Simulation summary

When Cu6TaVTe8 in P-4m2 is calculated with DFT-PBEsol, the calculated lowest direct band-gap energy E_dir is 0.753 eV.
We ran SCAN+rVV10 on AuS2Cl in C2221 and found that its calculated lowest direct band-gap energy E_dir is 1.193 eV.
When triclinic C23H12F3NO6S4 in P-1, #2 (2 GPa) is calculated with HSE06+D3(BJ) (remark: doubtful: the cell isn't fully relaxed), the calculated lowest direct band-gap energy E_dir is 1.636 eV and the harmonic average of the effective mass of holes over crystal directions is 3.884 m₀.
We ran MS0 on zircon-type ytterbium arsenate (-3% uniaxial strain parallel to [001]) (remark: 4f levels left out) and found that its calculated lowest direct band-gap energy E_dir is 4.813 eV.